{"formula": "LaZn2GaAs", "sg": "P4/nmm, tetragonal", "xc": "DFT (PBE)", "density [g/cc]": 6.700, "average nearest-neighbor distance ⟨dNN⟩ [angstrom]": 2.684, "lattice constant a [angstrom]": 4.555, "length of lattice vector c [angstrom]": 9.897, "avg. NN distance at the Ga site (5 neighbors) [angstrom]": 2.576}
{"formula": "TaWN2", "sg": "P3m1, trigonal", "xc": "DFT (PBE)", "density [g/cc]": 13.00, "average nearest-neighbor distance ⟨dNN⟩ [angstrom]": 1.978, "lattice constant a [angstrom]": 3.052, "length of lattice vector c [angstrom]": 12.44, "avg. NN distance at the W site (4 neighbors) [angstrom]": 2.057}
{"formula": "Fe6NiPt", "sg": "P4/mmm, tetragonal", "xc": "DFT (PBEsol)", "density [g/cc]": 10.35, "average nearest-neighbor distance ⟨dNN⟩ [angstrom]": 2.468, "lattice constant a [angstrom]": 3.899, "length of lattice vector c [angstrom]": 6.214, "avg. NN distance at the Ni site (8 neighbors) [angstrom]": 2.444}
{"formula": "CaMnOS", "sg": "Pmmm, orthorhombic", "xc": "DFT (PBE)", "density [g/cc]": 3.382, "average nearest-neighbor distance ⟨dNN⟩ [angstrom]": 2.254, "lattice constant a [angstrom]": 3.778, "unit-cell parameter b [angstrom]": 3.925, "length of lattice vector c [angstrom]": 4.736, "avg. NN distance at the Mn site (4 neighbors) [angstrom]": 2.165}